DFT results

dissociation of adsorbed Si2H6 into 2 adsorbed SiH3 on Ru(0001) at a Si precoverage of 11.8 nm⁻² (slab area 1.02 × 10⁻¹⁴ cm² per cell) was studied in harmonic transition-state theory on r2SCAN+rVV10//rev-vdW-DF2 (remark: the same calculation in rev-vdW-DF2 missed its lab check on clean surfaces' barriers; the layer has a lower arrangement that the search missed; a lower path, on which other bonds change too, may exist), where its log10(kf/s⁻¹) at 200 °C equals 5.0, its log10(kf/s⁻¹) at 300 °C equals 6.1, its log10(kf/s⁻¹) at 400 °C equals 6.9 and its log10 of the reaction probability per incident gas molecule at 300 °C equals -5.9. Within ωB97M-V//ωB97X-D3(BJ), gaseous TaH2Cl3 (name: trichlorodihydridotantalum) is found to have a cation energy change on optimisation from the neutral molecule's geometry (cation isomerises) of -2.24 eV and an energy of the relaxed anion relative to the anion at the neutral geometry of -0.27 eV. the gas-phase dissociation GaMe2Br → GaMe2 + Br was studied in ωB97M-V//ωB97X-D3(BJ) (remark: not checked against measurements), where its BDE at 0 K equals 4.05 eV. The (Al_Hf + H_i) complex in m-HfO2 (charge -2, C1 symmetry, local vibrational mode: the highest of 3) was studied in HSE06 at r2SCAN's lattice, where its harmonic vibrational frequency equals 1406 cm^-1.